Calculated properties

trigonal CaNb₂N₂ (space group P-3m1, #164) by r²SCAN => crystallographic density D_x 6.13 g/cc, cohesion energy 5.92 eV atom⁻¹, density of states at the Fermi level 0.609 per eV per atom
rhombohedral ReCl₂ (space group R-3m, #166) by r²SCAN => crystallographic density D_x 8.00 g/cc, ΔE vs. competing phases 1277 meV per atom, cohesion energy 2.89 eV atom⁻¹, density of states at the Fermi level 0.44 per eV per atom
monoclinic HfFe₆Al₆ (space group C2/m, #12) by r²SCAN => crystallographic density D_x 6.30 g/cc, ΔE vs. competing phases 10 meV per atom, cohesion energy 4.62 eV atom⁻¹, density of states at the Fermi level 0.44 per eV per atom
tetragonal Tl₂PdF₄ (space group P4/mmm, #123) by r2SCAN+rVV10 => crystallographic density D_x 7.07 g/cc, ΔE vs. competing phases 57 meV per atom, cohesion energy 3.52 eV atom⁻¹